yttrium plutonium oxide (YPu$_4$O$_{10}$) (I4/m)
functional: r2SCAN+U
principal EFG component V$_{zz}$ at the Y site: -0.35 ×10²¹ V/m²
(V$_{xx}$ − V$_{yy}$)/V$_{zz}$ at the Y site: 0.00

Y2Pd2Pt4B (I4/mmm)
functional: r2SCAN
principal EFG component V$_{zz}$ at the Y site: -3.83 ×10²¹ V/m²
(V$_{xx}$ − V$_{yy}$)/V$_{zz}$ at the Y site: 0.00
principal EFG component V$_{zz}$ at the Pd site: -7.99 ×10²¹ V/m²
(V$_{xx}$ − V$_{yy}$)/V$_{zz}$ at the Pd site: 0.00
Pd quadrupolar coupling constant C$_Q$ (absolute value): 128 MHz
position of the highest-frequency peak in the palladium NQR spectrum: 38.3 MHz

MoAl (P4/nmm)
functional: r2SCAN
principal EFG component V$_{zz}$ at the Mo site: -0.49 ×10²¹ V/m²
(V$_{xx}$ − V$_{yy}$)/V$_{zz}$ at the Mo site: 0.00
Mo quadrupolar coupling constant C$_Q$ (absolute value): 0.263 MHz
position of the highest-frequency peak in the molybdenum NQR spectrum: 0.079 MHz
principal EFG component V$_{zz}$ at the Al site: -1.83 ×10²¹ V/m²
(V$_{xx}$ − V$_{yy}$)/V$_{zz}$ at the Al site: 0.00

C$_8$H$_6$N$_3$NaO$_2$ (C2/c)
functional: r2SCAN+rVV10
principal EFG component V$_{zz}$ at the Na site: -1.24 ×10²¹ V/m²
(V$_{xx}$ − V$_{yy}$)/V$_{zz}$ at the Na site: 0.46
Na quadrupolar coupling constant C$_Q$ (absolute value): 3.11 MHz
position of the highest-frequency peak in the sodium NQR spectrum: 1.61 MHz

Sc$_3$RhGa$_2$AlSn$_2$ (Amm2)
functional: r2SCAN
principal EFG component V$_{zz}$ at the Al site: -3.08 ×10²¹ V/m²
(V$_{xx}$ − V$_{yy}$)/V$_{zz}$ at the Al site: 0.11
Al quadrupolar coupling constant C$_Q$ (absolute value): 10.9 MHz
position of the highest-frequency peak in the aluminum NQR spectrum: 3.26 MHz
principal EFG component V$_{zz}$ at the Sn site: -12.2 ×10²¹ V/m²
(V$_{xx}$ − V$_{yy}$)/V$_{zz}$ at the Sn site: 0.38

Bi2ZrF11 (Ibam)
functional: r2SCAN
principal EFG component V$_{zz}$ at the Bi site: -23.4 ×10²¹ V/m²
(V$_{xx}$ − V$_{yy}$)/V$_{zz}$ at the Bi site: 0.96
Bi quadrupolar coupling constant C$_Q$ (absolute value): 239 MHz
position of the highest-frequency peak in the bismuth NQR spectrum: 36.7 MHz
principal EFG component V$_{zz}$ at the Zr site: 6.24 ×10²¹ V/m²
(V$_{xx}$ − V$_{yy}$)/V$_{zz}$ at the Zr site: 0.86

actinium cobalt oxide (AcCo$_4$O$_8$) (C2/m)
functional: r2SCAN+U
principal EFG component V$_{zz}$ at the Ac site: -73.6 ×10²¹ V/m²
(V$_{xx}$ − V$_{yy}$)/V$_{zz}$ at the Ac site: 0.17

SrAu2In (R-3m)
functional: r2SCAN
principal EFG component V$_{zz}$ at the Sr site: -2.94 ×10²¹ V/m²
(V$_{xx}$ − V$_{yy}$)/V$_{zz}$ at the Sr site: 0.00
Sr quadrupolar coupling constant C$_Q$ (absolute value): 21.7 MHz
position of the highest-frequency peak in the strontium NQR spectrum: 3.61 MHz
principal EFG component V$_{zz}$ at the In site: 14.8 ×10²¹ V/m²
(V$_{xx}$ − V$_{yy}$)/V$_{zz}$ at the In site: 0.00

intermetallic CaYPd$_4$Al$_2$ (P$\bar{6}$m2)
functional: r2SCAN
principal EFG component V$_{zz}$ at the Al site: 3.42 ×10²¹ V/m²
(V$_{xx}$ − V$_{yy}$)/V$_{zz}$ at the Al site: 0.00
Al quadrupolar coupling constant C$_Q$ (absolute value): 12.1 MHz
position of the highest-frequency peak in the aluminum NQR spectrum: 3.64 MHz

intermetallic Y$_{13}$Ru$_2$ (P$\bar{1}$)
functional: r2SCAN
principal EFG component V$_{zz}$ at the Ru site: -1.27 ×10²¹ V/m²
(V$_{xx}$ − V$_{yy}$)/V$_{zz}$ at the Ru site: 0.79
Ru quadrupolar coupling constant C$_Q$ (absolute value): 14.1 MHz
position of the highest-frequency peak in the ruthenium NQR spectrum: 3.86 MHz

La2Y4Sb3N2 (I4/mmm)
functional: r2SCAN+rVV10
principal EFG component V$_{zz}$ at the La site: -13.1 ×10²¹ V/m²
(V$_{xx}$ − V$_{yy}$)/V$_{zz}$ at the La site: 0.00
La quadrupolar coupling constant C$_Q$ (absolute value): 65.4 MHz
position of the highest-frequency peak in the lanthanum NQR spectrum: 14.0 MHz
principal EFG component V$_{zz}$ at the Y site: -15.7 ×10²¹ V/m²
(V$_{xx}$ − V$_{yy}$)/V$_{zz}$ at the Y site: 0.09

La$_3$Pd$_2$B$_2$N$_3$ (I4/mmm)
functional: r2SCAN
principal EFG component V$_{zz}$ at the B site: -2.22 ×10²¹ V/m²
(V$_{xx}$ − V$_{yy}$)/V$_{zz}$ at the B site: 0.00
B quadrupolar coupling constant C$_Q$ (absolute value): 2.18 MHz
position of the highest-frequency peak in the boron NQR spectrum: 1.09 MHz